Formula  Case  Functional  Remark  Monolayer thickness (top atom of the uncoated surface to top atom of the molecules, excluding H) [Å]
bare (001) surface of the monoclinic polymorph of ZrO<sub>2</sub>  ordered monolayer of the phosphonic acid C4H11O3P (R-PO(OH)2 → RPO3H* + H*, R = butyl, H* on a surface anion), coverage 2.48 molecules nm⁻², 2 per surface cell  rev-vdW-DF2  this kind of calculation missed its lab check; protons moved, so the layer isn't quite the equation's product; includes a rearrangement of the surface  4.4
clean platinum (111) surface  ordered monolayer of the carboxylic acid C11H5F17O2 (R-COOH → RCOO* + ½ H2, R = 1H,1H,2H,2H-perfluorodecyl), coverage 2.5 molecules nm⁻², 1 per surface cell  rev-vdW-DF2  this kind of calculation missed its lab check  12.1
clean niobium (110) surface  ordered monolayer of the amine C4H11N (R-NH2 → RNH2*, R = butyl), coverage 5.21 molecules nm⁻², 2 per surface cell  rev-vdW-DF2  this kind of calculation missed its lab check  7.3
clean tantalum (110) surface  ordered monolayer of the phosphonic acid C6H6F9O3P (R-PO(OH)2 → RPO3H* + ½ H2, R = 1H,1H,2H,2H-perfluorohexyl), coverage 3.26 molecules nm⁻², 1 per surface cell  rev-vdW-DF2  this kind of calculation missed its lab check  10.0